Calculated properties

Task: estimate the HSE result for Rb2SiCl6 (Fm-3m).
Answer: lattice parameter a 10.03 angstrom, ρ 2.713 g/cm³ and average distance from each atom to its closest neighbor 2.514 angstrom

Q: What does r²SCAN give for Mn2B (I4/mcm)?
A: The lattice parameter a is 5.022 angstrom, the lattice parameter c is 4.070 angstrom, the ρ is 7.811 g/cm³ and the average distance from each atom to its closest neighbor is 2.110 angstrom.
Measurements on it find a = 5.149, c = 4.209 Å (tetragonal) and a density of 7.2 g/cm³ (CuAl2 type, directly measured, not X-ray, direct density measurement).

Q: What does r²SCAN give for BeCd2Te3 (P3m1) (-1.2% biaxial strain in the (0001) plane)?
A: The lattice parameter a is 4.360 angstrom, the lattice parameter c is 22.19 angstrom, the ρ is 5.605 g/cm³, the average distance from each atom to its closest neighbor is 2.635 angstrom, the shortest Cd–neighbor distance in the first coordination shell is 2.778 angstrom and the maximum first-shell bond length around cadmium is 2.809 angstrom.

Task: estimate the r²SCAN result for AlBAsSb (Pmm2) ((001) plane strained biaxially by -0.5%).
Answer: lattice parameter a 3.791 angstrom, lattice parameter b 3.840 angstrom, lattice parameter c 5.687 angstrom, ρ 4.704 g/cm³, average distance from each atom to its closest neighbor 2.293 angstrom and shortest As–neighbor distance in the first coordination shell 2.217 angstrom